With DFT (r2SCAN), we obtain for Ta2NiMg2O8 (#15) a phonon mean-free-path at a normalised accumulated thermal conductivity of 0.5 at 300 K (Peierls–Boltzmann equation, r²SCAN) of 38.9 nm, a 4ph scattering rate Γ_4ph normalised by the total rate for heat-carrying modes at 300 K (BTE with r2SCAN force constants) of 4.7 % and a bulk-normalised phonon thermal conductivity κ_ph/κ_ph,bulk at grain size d = 50 nm and T = 300 K (r2SCAN) of 57.8 %.

With Boltzmann equation in PET-MAD, on a structure that the potential relaxed and DFT didn't, we obtain for Ca2BN (P21/c) (temperature: 300) (remark: without scattering by electrons; metallic, and in good metals electrons carry most of the heat; the lattice part leaves out scattering by electrons, so may be too high) an average phonon thermal conductivity at 300 K from Boltzmann transport with an ML potential of 6.39 W/mK, a largest eigenvalue of the κ_l tensor at 300 K (MLIP + BTE) of 10.09 W/mK, a smallest principal value of the MLIP-based BTE lattice thermal conductivity tensor at 300 K of 4.30 W/mK, a ratio of maximum to minimum directional lattice thermal conductivity at 300 K from the Boltzmann transport equation with a machine learning interatomic potential of 2.35, a Tr(κ_L)/3 of the isotope-pure crystal at 300 K from the phonon Boltzmann equation with an ML interatomic potential of 6.52 W/mK and a κ_lat (a axis, 300 K, MLIP-BTE) of 4.34 W/mK.